Calculated properties

According to DFT (r2SCAN), Ba3CaSn2 [Ibam] has an avg. Bader charge (Ba) of 1.13 e, an avg. Bader charge (Ca) of 1.29 e and an avg. Bader charge (Sn) of -2.34 e.

According to r2SCAN+U+rVV10, MnPb2NaBr8 [P2/m] has an avg. Bader charge (Na) of 0.88 e, an avg. Bader charge (Pb) of 1.23 e, an avg. Bader charge (Mn) of 1.40 e and an avg. Bader charge (Br) of -0.59 e.

According to r2SCAN+rVV10, C6H22CuN4O8 [P-1] has an avg. Bader charge (N) of -1.14 e, an avg. Bader charge (H) of 0.40 e, an avg. Bader charge (Cu) of 1.08 e, an avg. Bader charge (C) of 0.81 e and an avg. Bader charge (O) of -1.28 e.

According to r2SCAN+rVV10, Cs2RbTlI4 [P2/m] has an avg. Bader charge (Cs) of 0.81 e, an avg. Bader charge (Rb) of 0.82 e, an avg. Bader charge (Tl) of 0.61 e and an avg. Bader charge (I) of -0.76 e.

According to r2SCAN+rVV10, W2NbSe2S4 [R3m] has an avg. Bader charge (Nb) of 1.43 e, an avg. Bader charge (W) of 1.49 e, an avg. Bader charge (Se) of -0.72 e and an avg. Bader charge (S) of -0.74 e.

At the DFT (r2SCAN) level, ZnRuZr2 [P4/mmm] shows an avg. Bader charge (Zr) of 1.39 e, an avg. Bader charge (Ru) of -1.70 e and an avg. Bader charge (Zn) of -1.08 e.

At the DFT (r2SCAN) level, Li4RhNbO6 [C2] shows an avg. Bader charge (Li) of 0.90 e, an avg. Bader charge (Rh) of 1.26 e, an avg. Bader charge (Nb) of 2.80 e and an avg. Bader charge (O) of -1.28 e.

According to DFT (r2SCAN), Zn2Ga [I4/mmm] has an avg. Bader charge (Zn) of 0.04 e and an avg. Bader charge (Ga) of -0.09 e.

At the r2SCAN+rVV10 level, C6H8Mn3O10P2 [P2_1/c] shows an avg. Bader charge (Mn) of 1.57 e, an avg. Bader charge (H) of 0.06 e, an avg. Bader charge (C) of 0.34 e, an avg. Bader charge (P) of 3.65 e and an avg. Bader charge (O) of -1.45 e.

According to DFT (r2SCAN), NiAsSe [P2_1/c] has an avg. Bader charge (Ni) of 0.28 e, an avg. Bader charge (As) of 0.10 e and an avg. Bader charge (Se) of -0.38 e.

According to DFT (r2SCAN), Sn2Ag3Ge3P6 [I-43m] has an avg. Bader charge (Ag) of 0.10 e, an avg. Bader charge (Sn) of 0.70 e, an avg. Bader charge (Ge) of 0.72 e and an avg. Bader charge (P) of -0.64 e.

According to r2SCAN+U, VGa4LiO8 [C2/m] has an avg. Bader charge (Li) of 0.90 e, an avg. Bader charge (Ga) of 1.97 e, an avg. Bader charge (V) of 1.95 e and an avg. Bader charge (O) of -1.34 e.

At the r2SCAN+U level, NiZnLa2O6 [C2/m] shows an avg. Bader charge (La) of 2.16 e, an avg. Bader charge (Zn) of 1.42 e, an avg. Bader charge (Ni) of 1.52 e and an avg. Bader charge (O) of -1.21 e.

At the DFT (r2SCAN) level, Nb4CN [C2/m] shows an avg. Bader charge (Nb) of 0.91 e, an avg. Bader charge (C) of -1.87 e and an avg. Bader charge (N) of -1.75 e.

At the DFT (r2SCAN) level, DyMo2SbO9 [C2/c] shows an avg. Bader charge (Dy) of 2.34 e, an avg. Bader charge (Mo) of 2.75 e, an avg. Bader charge (Sb) of 2.02 e and an avg. Bader charge (O) of -1.10 e.

At the DFT (r2SCAN) level, Sc5NS4 [I4/mmm] shows an avg. Bader charge (Sc) of 1.65 e, an avg. Bader charge (N) of -1.98 e and an avg. Bader charge (S) of -1.57 e.

According to DFT (r2SCAN), AlAg2La2 [C2/m] has an avg. Bader charge (La) of 1.29 e, an avg. Bader charge (Ag) of -1.39 e and an avg. Bader charge (Al) of 0.19 e.

At the r2SCAN+rVV10 level, BaLi2GeSe3S [Cm] shows an avg. Bader charge (Li) of 0.89 e, an avg. Bader charge (Ba) of 1.47 e, an avg. Bader charge (Ge) of 1.17 e, an avg. Bader charge (Se) of -1.08 e and an avg. Bader charge (S) of -1.18 e.

At the r2SCAN+rVV10 level, P (phosphorus) [Amm2] shows an avg. Bader charge (P) of 0.00 e.

According to r2SCAN+rVV10, C15H14FeO4 [Cc] has an avg. Bader charge (Fe) of 0.84 e, an avg. Bader charge (H) of 0.08 e, an avg. Bader charge (C) of 0.19 e and an avg. Bader charge (O) of -1.19 e.

According to DFT (r2SCAN), SnCo3La3 [P6_3/m] has an avg. Bader charge (La) of 1.13 e, an avg. Bader charge (Co) of -0.59 e and an avg. Bader charge (Sn) of -1.60 e.

According to r2SCAN+rVV10, SrAgRb2I5 [Cmc2_1] has an avg. Bader charge (Rb) of 0.83 e, an avg. Bader charge (Ag) of 0.29 e, an avg. Bader charge (Sr) of 1.54 e and an avg. Bader charge (I) of -0.70 e.

At the DFT (r2SCAN) level, CrLiN2 [Pna2_1] shows an avg. Bader charge (Li) of 0.89 e, an avg. Bader charge (Cr) of 1.78 e and an avg. Bader charge (N) of -1.34 e.

According to DFT (r2SCAN), AuAs2 [Pnnm] has an avg. Bader charge (Au) of -0.24 e and an avg. Bader charge (As) of 0.12 e.